With r2SCAN with spin–orbit coupling, we obtain for NbPtGa in No. 216 (remark: The undoped crystal's own electrons and holes change the coefficient by 10 μV/K or more up to 10¹⁸ per cm³ at 600 K and up to 10¹⁹ at 900 K, and the second set's often at heavier doping and lower temperature too. Those values hang on the gap, and on giving electrons and holes the same relaxation time. HSE06 gives these bands a gap of 0.92 eV) a Seebeck coefficient at zero doping and T = 300 K of -210 μV/K, a Seebeck coefficient at zero doping and T = 600 K of -103 μV/K and a Seebeck coefficient at zero doping and T = 900 K of -49 μV/K. Calculations on Ba$_{3}$CaIrO$_{6}$ in No. 167 with DFT-r2SCAN yield a net magnetic moment μ of 0.09 μB per atom.